First-principles data

formula; symmetry; theory; heat of formation [eV atom⁻¹]
Zn2MoO5; P-1; r2SCAN; -1.8
HoCdMnScO6; F-43m; r2SCAN+U; -2.6
EuTa2S6; P2_1/c; r2SCAN; -1.4
CaPdO2; Cmcm; r2SCAN; -1.9